the reaction SiHCl3* → SiCl3* + H* on Si-terminated MnP-type RhSi(011) (axes b < a < c) precovered with 20.2 Rh per nm², 1.58 nm² cell
functional: harmonic transition-state theory on RPBE//rev-vdW-DF2
remark: an adsorbed state may be short-lived; it may split as it lands; the path may rise further; only an estimate, as no saddle converged; may be too fast, as any rise to the separated fragments isn't counted; further bonds break past the saddle; the reactant is unbound in this method, so this means little
log10 k_f(200 °C) in s⁻¹: 9.8
log10 k_f(300 °C) in s⁻¹: 10.3
log10 k_f(400 °C) in s⁻¹: 10.7

reaction (CH₃)₂NNH₂* → N(CH₃)₂* + NH₂* on Ru(0001) precovered with 1.9 chd per nm², 1.59 nm² cell, chd: 1,3-cyclohexadiene
functional: harmonic transition-state theory on rev-vdW-DF2
remark: this method missed its lab check on clean surfaces' barriers; may be too fast, as any rise to the separated fragments isn't counted
log10 k_f(200 °C) in s⁻¹: 10.9
log10 k_f(300 °C) in s⁻¹: 11.3
log10 k_f(400 °C) in s⁻¹: 11.6

Ni(iPr-amd)2* → Ni(CH₃CH(CH₃)NC(CH₃)NC(CH₃)CH₃)(iPr-amd)* + H* on Al/Ni-terminated NiAl(110) precovered with 1.8 CH₃CH(CH₂)CH₃ per 100 Å², 1.64 nm² cell, iPr-amd: N,N'-diisopropylacetamidinate
functional: harmonic transition-state theory on optB88-vdW//rev-vdW-DF2
remark: the same calculation in rev-vdW-DF2 missed its lab check on clean surfaces' barriers; may be too fast, as any rise to the separated fragments isn't counted
log10 k_f(200 °C) in s⁻¹: 2.4
log10 k_f(300 °C) in s⁻¹: 4.5
log10 k_f(400 °C) in s⁻¹: 5.9

elementary step CH₃NH* + * → CH₃N* + H* on Ni₂Al₃(101̄1) with Al termination
functional: harmonic transition-state theory on RPBE//rev-vdW-DF2
log10 k_f(200 °C) in s⁻¹: -2.3
log10 k_f(300 °C) in s⁻¹: 0.5
log10 k_f(400 °C) in s⁻¹: 2.5
log10 k_b (s⁻¹ per site, unit coverages) at 300 °C: 0.1

reaction Ni(CH2CHCH2)(Cp)* + H* → Ni(CH2CHCH2)* + CpH* on Ni/Si-terminated NiSi(111) precovered with 2.6 H per nm², supercell area of 1.16 nm²
functional: harmonic transition-state theory on rev-vdW-DF2
remark: this method missed its lab check on clean surfaces' barriers; the layer rearranges into a higher form than its reference, and a lower one may exist; DFT didn't follow the whole path; may be too fast, as any rise to the separated fragments isn't counted
log₁₀(k_1/s⁻¹), forward step, per site with θ = 1 for each adsorbed reactant, T = 200 °C: 4.0
log₁₀(k_1/s⁻¹), forward step, per site with θ = 1 for each adsorbed reactant, T = 300 °C: 5.6
log₁₀(k_1/s⁻¹), forward step, per site with θ = 1 for each adsorbed reactant, T = 400 °C: 6.7

elementary step MoBr₂* + * → MoBr* + Br* on Mo₅Si₃(110) with Si termination
functional: harmonic transition-state theory on RPBE//rev-vdW-DF2
log10 k_f(200 °C) in s⁻¹: 0.9
log10 k_f(300 °C) in s⁻¹: 3.0
log10 k_f(400 °C) in s⁻¹: 4.4
log10 k_b (s⁻¹ per site, unit coverages) at 300 °C: 6.2

MoO₂Cl₂(ads) → MoOCl₂(ads) + O(ads) on Mo₃Si(110) (Si termination, Mo precoverage 17.7 nm⁻²), supercell area of 1.35 nm²
functional: harmonic transition-state theory on r2SCAN+rVV10//rev-vdW-DF2
remark: the same calculation in rev-vdW-DF2 missed its lab check on clean surfaces' barriers; an adsorbed state may be short-lived; it may split as it lands; the barrier may be far too high, as the path may not begin at the reactant's lowest pose; may be too fast, as any rise to the separated fragments isn't counted
log10 k_f(200 °C) in s⁻¹: 7.0
log10 k_f(300 °C) in s⁻¹: 8.0
log10 k_f(400 °C) in s⁻¹: 8.6

Pt(111) surface reaction Pt(cod)* → Pt(cyclo[CH₂CH₂CHCHCH₂CHCHCH])* + H*, cod: 1,5-cyclooctadiene
functional: harmonic transition-state theory on r2SCAN+rVV10//rev-vdW-DF2
remark: the same calculation in rev-vdW-DF2 missed its lab check on barriers
log10 k_f(200 °C) in s⁻¹: 2.3
log10 k_f(300 °C) in s⁻¹: 4.1
log10 k_f(400 °C) in s⁻¹: 5.5
log10 k_b (s⁻¹ per site, unit coverages) at 300 °C: 4.1

IrF₂* → IrF* + F* on Ir(100)
functional: harmonic transition-state theory on optB88-vdW//rev-vdW-DF2
remark: the same calculation in rev-vdW-DF2 missed its lab check on barriers
log10 k_f(200 °C) in s⁻¹: 11.1
log10 k_f(300 °C) in s⁻¹: 11.3
log10 k_f(400 °C) in s⁻¹: 11.5
log10 k_b (s⁻¹ per site, unit coverages) at 300 °C: 6.0

SiHCl₂–H bond-breaking step SiH₂Cl₂* → SiHCl₂* + H* on Si-terminated NbSi₂(101̄2) with 3.9 N(CH₃)₂ nm⁻² preadsorbed, supercell area of 1.53 nm²
functional: harmonic transition-state theory on rev-vdW-DF2
remark: this method missed its lab check on clean surfaces' barriers; an adsorbed state may be short-lived; it may split as it lands; the surface itself rearranges; the layer rearranges into a higher form than its reference, and a lower one may exist; getting through the layer probably has a higher barrier
log10 k_f(200 °C) in s⁻¹: 10.7
log10 k_f(300 °C) in s⁻¹: 10.8
log10 k_f(400 °C) in s⁻¹: 10.9

reaction of adsorbed 1-dimethylamino-2-propoxide with CH₃CH₂OH* to form adsorbed 1-dimethylamino-2-propanol and CH₃CH₂O* on Cu(111), Hdmap: 1-dimethylamino-2-propanol, dmap: 1-dimethylamino-2-propoxide
functional: harmonic transition-state theory on rev-vdW-DF2
remark: this method missed its lab check on barriers
log₁₀(k_1/s⁻¹), forward step, per site with θ = 1 for each adsorbed reactant, T = 200 °C: 10.3
log₁₀(k_1/s⁻¹), forward step, per site with θ = 1 for each adsorbed reactant, T = 300 °C: 10.6
log₁₀(k_1/s⁻¹), forward step, per site with θ = 1 for each adsorbed reactant, T = 400 °C: 10.7
log10 k_b (s⁻¹ per site, unit coverages) at 300 °C: 12.0

reaction Al(C2H5)(dmap)* → Al(C2H5)* + dmap* on Al/Cu-terminated η2-CuAl(001) (axes b < c < a), dmap: 1-dimethylamino-2-propoxide
functional: harmonic transition-state theory on r2SCAN+rVV10//rev-vdW-DF2
remark: the same calculation in rev-vdW-DF2 missed its lab check on barriers; DFT didn't follow the whole path
log10 k_f(200 °C) in s⁻¹: 1.7
log10 k_f(300 °C) in s⁻¹: 3.6
log10 k_f(400 °C) in s⁻¹: 5.0
log10 k_b (s⁻¹ per site, unit coverages) at 300 °C: 8.1

the reaction CH3CH(CH3)OH* → CH3CH(CH2)OH* + H* on Rh(111) precovered with 9.9 F per nm², 1.01 nm² cell
functional: harmonic transition-state theory on r2SCAN+rVV10//rev-vdW-DF2
remark: the same calculation in rev-vdW-DF2 missed its lab check on clean surfaces' barriers; the slab's lower magnetic state isn't used; may be too fast, as any rise to the separated fragments isn't counted
log10 k_f(200 °C) in s⁻¹: 5.5
log10 k_f(300 °C) in s⁻¹: 6.8
log10 k_f(400 °C) in s⁻¹: 7.7

the reaction Ti(CH3CH(CH3)O)2* → Ti(CH3CH(CH3)O)(CH3C(CH3)O)* + H* on Si/Ti-terminated C54-TiSi2(131) (axes a < b < c)
functional: harmonic transition-state theory on rev-vdW-DF2
remark: this method missed its lab check on barriers; the barrier may be too low, as DFT didn't follow the whole path
log10 k_f(200 °C) in s⁻¹: 4.1
log10 k_f(300 °C) in s⁻¹: 5.6
log10 k_f(400 °C) in s⁻¹: 6.6
log10 k_b (s⁻¹ per site, unit coverages) at 300 °C: 8.3

reaction AlH(Cp)* → AlH* + (Cp)* on Al/Cu-terminated θ-CuAl2(101)
functional: harmonic transition-state theory on optB88-vdW//rev-vdW-DF2
remark: the same calculation in rev-vdW-DF2 missed its lab check on barriers; DFT didn't follow the whole path
log10 k_f(200 °C) in s⁻¹: 4.8
log10 k_f(300 °C) in s⁻¹: 6.0
log10 k_f(400 °C) in s⁻¹: 6.9
log10 k_b (s⁻¹ per site, unit coverages) at 300 °C: 8.1

MoOF₄* → MoOF₃* + F* on Mo(321)
functional: harmonic transition-state theory on RPBE//rev-vdW-DF2
remark: it probably has a faster way to split; no saddle, as the path falls straight to the products; further bonds break past the saddle
log10 k_f(200 °C) in s⁻¹: 11.9
log10 k_f(300 °C) in s⁻¹: 12.1
log10 k_f(400 °C) in s⁻¹: 12.2
log10 k_b (s⁻¹ per site, unit coverages) at 300 °C: -0.6
log10 of the probability of reaction per surface impingement from the gas at 300 °C: 0.0

reaction NiCp(NO)* → Ni(cyclo[CCHCHCHCH])(NO)* + H* on Ni-terminated δ-Ni2Si(100) (axes b < a < c) precovered with 2.9 N(CH3)2 per nm², supercell area of 1.05 nm²
functional: harmonic transition-state theory on rev-vdW-DF2
remark: this method missed its lab check on clean surfaces' barriers; the layer rearranges into a higher form than its reference, and a lower one may exist; an adsorbate's ring lies on the surface, and has nearly left its metal; the surface itself rearranges; may be too fast, as any rise to the separated fragments isn't counted
log10 k_f(200 °C) in s⁻¹: 3.9
log10 k_f(300 °C) in s⁻¹: 5.8
log10 k_f(400 °C) in s⁻¹: 7.1

surface reaction CH₃NC(CH₃)O(ads) + O(ads) → CH₃C(O)NCH₂(ads) + OH(ads) on Co(0001)
functional: harmonic transition-state theory on optB88-vdW//rev-vdW-DF2
remark: the same calculation in rev-vdW-DF2 missed its lab check on barriers
log₁₀(k_1/s⁻¹), forward step, per site with θ = 1 for each adsorbed reactant, T = 200 °C: -0.4
log₁₀(k_1/s⁻¹), forward step, per site with θ = 1 for each adsorbed reactant, T = 300 °C: 1.9
log₁₀(k_1/s⁻¹), forward step, per site with θ = 1 for each adsorbed reactant, T = 400 °C: 3.5
log10 k_b (s⁻¹ per site, unit coverages) at 300 °C: 4.8

decomposition of surface-bound SiH₃Cl to surface-bound SiH₂Cl and H on Si-terminated PtSi(011) (b < a < c) bearing an Si precoverage of 15.8 per nm², supercell area of 1.58 nm²
functional: harmonic transition-state theory on RPBE//rev-vdW-DF2
remark: the search may have missed a lower arrangement of the layer; the reactant is unbound in this method, so this means little
log10 k_f(200 °C) in s⁻¹: 6.0
log10 k_f(300 °C) in s⁻¹: 7.0
log10 k_f(400 °C) in s⁻¹: 7.7

the reaction Sc(Me-amd)Cp2* → ScCp2* + Me-amd* on Al/Sc-terminated Al3Sc(111) precovered with 10.3 Sc per nm², 2.03 nm² cell, Me-amd: N,N'-dimethylacetamidinate
functional: harmonic transition-state theory on r2SCAN+rVV10//rev-vdW-DF2
remark: the same calculation in rev-vdW-DF2 missed its lab check on clean surfaces' barriers; may include the slab's own magnetism; the program warned about an electronic state; an adsorbate's ring lies on the surface, and has nearly left its metal; an adsorbed state may be short-lived; it may split as it lands; the barrier may be far too high, as the path may not begin at the reactant's lowest pose; may be too fast, as any rise to the separated fragments isn't counted
log10 k_f(200 °C) in s⁻¹: 3.4
log10 k_f(300 °C) in s⁻¹: 5.1
log10 k_f(400 °C) in s⁻¹: 6.3

SiH₃Cl(ads) → SiH₂Cl(ads) + H(ads) on TaSi₂(101̄2) (Si termination, I precoverage 6.5 nm⁻²), supercell area of 1.53 nm²
functional: harmonic transition-state theory on RPBE//rev-vdW-DF2
remark: the surface itself rearranges; an adsorbed state may be short-lived; the barrier may be far too high, as the path may not begin at the reactant's lowest pose; the layer rearranges into a higher form than its reference, and a lower one may exist; the search may have missed a lower arrangement of the layer; getting through the layer probably has a higher barrier; the reactant is unbound in this method, so this means little
log10 k_f(200 °C) in s⁻¹: -8.3
log10 k_f(300 °C) in s⁻¹: -5.0
log10 k_f(400 °C) in s⁻¹: -2.7

the reaction SiBr3Cl* → SiBr3* + Cl* on Sc/Si-terminated ScSi(010) (axes c < a < b)
functional: harmonic transition-state theory on RPBE//rev-vdW-DF2
remark: the path may rise further; it probably has a faster way to split; only an estimate, as no saddle converged; further bonds break past the saddle
log10 k_f(200 °C) in s⁻¹: 12.2
log10 k_f(300 °C) in s⁻¹: 12.2
log10 k_f(400 °C) in s⁻¹: 12.2
log10 k_b (s⁻¹ per site, unit coverages) at 300 °C: -0.2
log10 of the probability of reaction per surface impingement from the gas at 300 °C: 0.0

the reaction AlI3* → AlI2* + I* on Al-terminated Al3Ti(110) precovered with 6.4 I per nm², 1.4 nm² cell
functional: harmonic transition-state theory on r2SCAN+rVV10//rev-vdW-DF2
remark: the same calculation in rev-vdW-DF2 missed its lab check on clean surfaces' barriers; the layer rearranges into a higher form than its reference, and a lower one may exist; an adsorbed state may be short-lived; it may split as it lands; the layer has a lower arrangement that the search missed; the surface itself rearranges; only an estimate, as no saddle converged; may be too fast, as any rise to the separated fragments isn't counted; the reactant is unbound in this method, so this means little
log10 k_f(200 °C) in s⁻¹: 4.2
log10 k_f(300 °C) in s⁻¹: 5.6
log10 k_f(400 °C) in s⁻¹: 6.6

Langmuir–Hinshelwood step WCl₆* + BH₂* → WCl₅* + BH₂Cl* on W(110)
functional: harmonic transition-state theory on r2SCAN+rVV10//rev-vdW-DF2
remark: the same calculation in rev-vdW-DF2 missed its lab check on barriers; only an estimate, as no saddle converged; further bonds break past the saddle
log₁₀(k_1/s⁻¹), forward step, per site with θ = 1 for each adsorbed reactant, T = 200 °C: 12.3
log₁₀(k_1/s⁻¹), forward step, per site with θ = 1 for each adsorbed reactant, T = 300 °C: 12.3
log₁₀(k_1/s⁻¹), forward step, per site with θ = 1 for each adsorbed reactant, T = 400 °C: 12.4
log10 k_b (s⁻¹ per site, unit coverages) at 300 °C: -13.4